| formula | symmetry | case | functional | result |
|---|---|---|---|---|
| 4H-SiC | P63mc | Y on C's site, on the 2a site with 4 Si neighbours at a mean 1.89 Å | DFT-r2SCAN | distance from the Y atom to its nearest neighbour, C (charge +5) 2.50 Å; displacement of the Y atom from the lattice site (charge +5) 1.01 Å; distance from the Y atom to its nearest neighbour, C (charge +4) 2.49 Å; displacement of the Y atom from the lattice site (charge +4) 1.00 Å; distance from the Y atom to its nearest neighbour, Si (charge +3) 2.37 Å; displacement of the Y atom from the lattice site (charge +3) 1.00 Å |
| C | Fd-3m, #227 | substitutional Y dopant (YC) | DFT-r2SCAN | distance from the Y atom to its nearest neighbour, C (charge +2) 1.91 Å; displacement of the Y atom from the lattice site (charge +2) 0.35 Å; distance from the Y atom to its nearest neighbour, C (charge +1) 1.89 Å; displacement of the Y atom from the lattice site (charge +1) 0.42 Å; distance from the Y atom to its nearest neighbour, C (charge 0) 1.91 Å; displacement of the Y atom from the lattice site (charge 0) 0.31 Å |